Computed values

AgCd2InSe4 (I-42m), (110) surface, ending in Cd2Se2 over AgInSe2, from the bulk band edges
functional: HSE
electron affinity: 4.97 eV

Mg2HgSe3 (Cc), (101) surface, ending in Mg2HgSe3 over Mg2HgSe3, from the bulk band edges
functional: r2SCAN+rVV10
electron affinity: 4.44 eV

Ba₆Y₂W₃O₁₈ (R-3m, No. 166), (01-12) slab, Y termination above BaO, from the bulk band edges
functional: HSE
electron affinity: -0.15 eV

La₁₀S₁₉ (P4₂/n, No. 86), (100) slab, S termination above La₂S₂, from the bulk band edges
functional: HSE
electron affinity: 3.46 eV